r2SCAN ΔSCF predicts that an In atom (with a share of the trapped electrons; neighbours O at 2.10, 2.13, 2.31 and 2.34 Å; nearest metal Zn at 2.85 Å; 2.83 Å from the defect) at interstitial H (charge -1; as a hydroxyl; nearest metals Zn at 2.5 Å, Ga at 2.6 Å, Zn at 2.6 Å, Ga at 2.8 Å and In at 2.8 Å) in InGaZnO$_4$ quenched into the amorphous state at 270 K ps⁻¹ (remark: not checked against measurements; a learned potential made the glass; it may ionize in a larger cell; metals trap two of the electrons, and in HSE06 such forms are almost never as stable as charge +1; without the cell's charged background, about 0.2 eV higher per unit of positive charge) has an In 3d binding energy relative to the average for indium in the defect-free film of -0.76 eV.